First-principles data

Ti5SnSb2 [I4/mcm], temperature: 300 | GGA-PBEsol (remark: without scattering by electrons; metallic, and in good metals electrons carry most of the heat; the lattice part leaves out scattering by electrons, so may be too high) | κ$_{L}$ in the highest-conductivity direction (BTE, PBEsol, 300 K) 3.51 W/mK | average lattice thermal conductivity of the isotopically pure crystal at 300 K (BTE, PBEsol) 3.45 W/mK | lattice thermal conductivity along the a axis at 300 K from the Boltzmann transport equation with the PBEsol functional 3.51 W/mK | κ$_{ph}$,b (300 K, PBEsol BTE) 3.51 W/mK | κ$_{lat}$,c (300 K, BTE, PBEsol) 3.16 W/mK